Calculated properties

Formula & System & Functional & Remark & Result \\
\hline
amorphous indium gallium zinc oxide with an atomic ratio of In:Ga:Zn = 2:1:1 & O atom (neighbours Ga at 1.89 Å (which has 4 O), In at 2.07 Å (4 O), In at 2.30 Å (6 O); 2.07 Å from the defect) at an O vacancy (charge +2; the missing O was bonded to 4 In; nearest metals In at 2.1 Å, In at 2.2 Å, In at 2.6 Å, In at 2.9 Å and In at 3.5 Å), spectrum broadened by 1 eV, photon energies calibrated using the experimental ZnO peak & r2SCAN with a full core hole & not checked against measurements; a learned potential made the glass & O K-edge absorption intensity at the top of peak 1 of 3 (as a cross section) 1.09 Mb; cross section at the 2nd of 3 maxima in the O K-edge NEXAFS 0.67 Mb; peak absorption cross section σ_peak at the oxygen K edge (3rd peak out of 3) 0.68 Mb \\
InGaZnO₄ (amorphous, quench rate = 3 K/ps) & Ga atom (bonded to 5 O at 1.90 to 2.02 Å), melt-quench model no. 3, without defects & LAK on r2SCAN geometries & such values missed their lab check; a learned potential made the glass & ⁷¹Ga quadrupole coupling C_Q (eQV_zz/h) -16.5 MHz \\
slab model of the orthorhombic Pca21 ZrO₂ (011) surface (free-standing, 8 cation layers) & P along c, 1 Cl⁻ added to the P+ surface and 1 H⁺ to the P− surface per 38 Å² & one-shot HSE06 on r2SCAN+rVV10 orbitals and geometries & not checked against measurements; sensitive to the arrangement of H; the k-mesh can miss a band edge & ionization potential of the positively poled surface 9.10 eV; IE of the P⁻ face 6.48 eV; E_ea (positively polarised face) 4.14 eV; electron affinity of the negative polar surface 1.52 eV; calculated band gap (counting any surface states) 4.96 eV \\
pristine monoclinic HfO₂(1̄11) & O atom (in OH; bonded to H, and to Hf of the surface; accepting an H bond from O) of reacted H2O (split into OH (on Hf) and H (on O)), surface coverage 0.76 nm⁻² & r2SCAN ΔSCF on r2SCAN+rVV10 geometries & its lab check passed, but had no case like this; other products may be lower & O 1s core-electron binding energy (CEBE) from the adsorbate-free substrate's vacuum level on a scale anchored to one measured line 536.11 eV; O 1s binding energy shift relative to the substrate peak 0.62 eV; initial-state contribution to the O 1s core-level shift relative to the substrate peak -0.55 eV; final-state contribution to the O 1s core-level shift relative to the substrate peak 1.17 eV \\
ZrO₂ with the monoclinic P21/c structure, Sc acceptors on 12.5% of the cation sublattice, O-site vacancies (3.12%) providing charge compensation & zero external stress, random alloy modelled by one Zr₂₈Sc₄O₆₂ SQS & HSE06 & - & mean static dielectric constant at fixed strain 18.7; ε_min^S (static, smallest principal value) 16.2; intermediate principal static dielectric constant (strain-clamped) 19.5; greatest principal value of the static relative permittivity tensor at zero strain change 20.3 \\
cyclo[CCH₂CHCHCHCHCHCH]* → cyclo[CCHCHCHCHCHCHCH]* + H* on Al-terminated θ-CuAl₂(001) & - & rev-vdW-DF2 & not checked against measurements & energy change of the surface reaction, each species adsorbed on its own 0.34 eV \\
SH⁻ + Hf(SH)₃ fragmentation channel in DEA to gaseous Hf(SH)₄ & - & r2SCAN-D4//ωB97X-D3(BJ) & not checked against measurements & 0 K thermochemical threshold energy 1.88 eV \\
hcp Ru(0001) with 7.9 N atoms per nm², deposited at random and annealed & mean of 2 samples, 101 Å² surface cell & r2SCAN & - & mean Ru–N bond distance across the interface between added atoms and substrate 1.92 Å \\